Computed values

At the r²SCAN molecular dynamics level, the recoil ejection of Si from the surface of bare Si(100) p(2x2) slab with tilted dimers (topmost Si, 3-fold coordinated to Si atoms of the surface, recoiling along the outward normal with an initial 8.431 eV, lateral cell area 1.18 nm², 0 K, single MD trajectory) shows a kinetic energy of the Si along the normal (at 7.19 fs) of 7.65 eV, a kinetic energy of the Si along the normal (at 15.01 fs) of 5.90 eV, a kinetic energy of the Si along the normal (at 22.51 fs) of 4.31 eV, a kinetic energy of the Si along the normal (at 33.24 fs) of 2.92 eV, a kinetic energy of the Si along the normal (at 45.96 fs) of 2.09 eV and a kinetic energy of the Si along the normal (at 60.44 fs) of 1.57 eV. At the r²SCAN molecular dynamics level, the recoil ejection of Si from the surface of pristine Si0.5Ge0.5(100) in the p(2×2) asymmetric-dimer configuration (kick 50° from the outward normal at a random open azimuth to the Si atom, which has 3 Si-Ge bonds to the surface and lies 0.88 Å below the highest atom, 1.22 nm² cell at 0 K, one trajectory after a recoil of 7.029 eV) shows a kinetic energy of the Si along the normal (at 115.31 fs) of 0.38 eV and a kinetic energy of the Si along the normal (at 148.07 fs) of 0.25 eV.